DFT results

SG4 run on FrRb2Br3 (space group P-3m1, No. 164) finished: orientationally averaged electronic relative permittivity εr,∞ = 2.545, mean long-wavelength refractive index = 1.595, birefringence n∥ − n⊥ relative to the optic axis = 0.004
PBEsol run on CsTaAsPO8 (space group Cm) finished: orientationally averaged electronic relative permittivity εr,∞ = 3.110, mean long-wavelength refractive index = 1.764